{"compound": "TiNi₃Si₄", "space_group": "Pmc2₁, #26", "system": "Sb replacing Si (site 3 of 4), 6.25% Sb substitution", "method": "r²SCAN", "lattice constant a [Å]": 3.018, "lattice constant b [Å]": 12.32, "lattice constant c [Å]": 5.618, "mean distance from the doped site to its 10 nearest neighbours [Å]": 2.678, "change in volume per atom [%]": 3.095}
{"compound": "wolframite-type gallium niobate", "system": "Ta replacing Nb, substitution level 1/8", "method": "GW (G0W0@r2SCAN)", "calculated widest gap near the Fermi level [eV]": 4.884, "calculated gap between filled and empty levels [eV]": 4.884}
{"compound": "ZrMoO₄", "space_group": "I4₁/amd, #141", "method": "DFT-LDA", "largest spin moment on one atom [μB]": 1.190}
{"compound": "Mo₂CrS₂Se₄", "space_group": "P3m1, #156", "system": "Sb replacing Se (site 2 of 4), substitution level 1/16", "method": "r2SCAN+rVV10", "lattice constant a [Å]": 3.287, "lattice constant c [Å]": 19.68, "mean distance from the doped site to its 3 nearest neighbours [Å]": 2.775}
{"compound": "Mg₂C (dimagnesium carbide)", "space_group": "P-3m1, #164", "method": "HSE", "volume [Å³ per atom]": 14.8}
{"compound": "HfPd6In", "space_group": "P4/mmm", "method": "r²SCAN", "lattice constant a [Å]": 3.992, "lattice constant c [Å]": 7.978, "density [g/cm³]": 12.17, "mean distance to the nearest neighbour [Å]": 2.802, "mean distance from Hf to its 12 nearest neighbours [Å]": 2.805}
{"compound": "Sc2PBi", "space_group": "P63/mmc", "system": "As substituting for Bi, 1 in 8", "method": "HSE", "substitution energy [eV]": -1.25}
{"compound": "Nb3TaCo4Si4", "space_group": "Pmm2", "method": "PET-OMat-S (machine-learned potential)", "highest zone-centre vibration of the computed cell [cm⁻¹]": 406.2}
{"compound": "HfWN₂", "space_group": "P-6, #174", "method": "r²SCAN", "lattice constant a [Å]": 5.231, "lattice constant c [Å]": 5.827}
{"compound": "GaAl5P6", "space_group": "P-4m2", "system": "neutral P vacancy (site 2 of 3), 48-atom cell", "method": "GGA-PBEsol", "largest spin moment on one atom [μB]": 0.067}
{"compound": "TaMo₆", "space_group": "R-3, #148", "system": "(11-20)-oriented surface, 11.8 Å thin film", "method": "r²SCAN", "work function [eV]": 4.24}
{"compound": "Cu4Zn5", "space_group": "I4/mmm", "system": "(100) surface, 7.9 Å film", "method": "SCAN+rVV10", "remark": "doubtful", "density of states within about 0.2 eV of the Fermi level [states/eV per atom]": 0.240}
{"compound": "PbSnSTe", "space_group": "P2₁/m, #11", "system": "(0 1 0)-oriented surface, 10.8 Å thin film", "method": "GGA-PBEsol", "electron affinity [eV]": 4.03}
{"compound": "MgCdZnSe₃", "space_group": "Imm2, #44", "system": "(0 1 0)-oriented surface, 8.3 Å thin film", "method": "r2SCAN+D3(BJ)", "calculated band gap [eV]": 2.34}
{"compound": "TaNb₅Co₄Cu₂", "space_group": "I4/mmm, #139", "method": "HSE12s", "density of states within about 0.4 eV of the Fermi level [states/eV per atom]": 0.801}
{"compound": "SnZrBr₆", "space_group": "C2/m, #12", "system": "ultrathin sheet, 1 ML", "method": "DFT-LDA", "mean electron mass [electron masses]": 0.55}
{"compound": "Ta₂WMn", "system": "(100)-oriented slab, parent-cubic {110} orientation, with a thickness of about 9 Å", "method": "v2-sregTM", "calculated band gap [eV]": 0.00}
{"compound": "Na5BrI4", "space_group": "I4/mmm", "method": "HSE", "calculated widest gap near the Fermi level [eV]": 4.647, "calculated gap between filled and empty levels [eV]": 4.647}
{"compound": "MAX-phase niobium gallium carbide", "system": "Li replacing Ga, substitution level 1/8", "method": "DFT-LDA", "density of states within about 0.4 eV of the Fermi level [states/eV per atom]": 0.422}
{"compound": "Sc3Ru2Pt", "space_group": "P-3m1", "system": "neutral Sc vacancy (next to 4 Pt and 4 Ru), 36-atom cell", "method": "r2SCAN+SOC", "density of states within about 0.4 eV of the Fermi level [states/eV per atom]": 0.484}
{"compound": "Sc₈C₃Se₄O", "space_group": "R-3m, #166", "system": "neutral Sc monovacancy (next to 3 C), 32-atom host supercell", "method": "optB88-vdW", "density of states within about 0.4 eV of the Fermi level [states/eV per atom]": 0.212}
{"compound": "TiRu₆Si₅", "space_group": "Cmmm, #65", "system": "(0 1 0)-oriented surface, 6.2 Å thin film", "method": "r²SCAN", "work function [eV]": 4.86}
{"compound": "SrAu₆Ge", "space_group": "R-3m, #166", "system": "(11-20)-oriented surface, 6.9 Å thin film", "method": "PET-OMat-S (machine-learned potential)", "surface energy [J/m²]": 0.60}
{"compound": "TiNi3Si8", "space_group": "R-3m", "system": "Co substituting for Ni (site 2 of 2), 1 in 12", "method": "GGA-PBEsol", "density of states within about 0.4 eV of the Fermi level [states/eV per atom]": 0.373}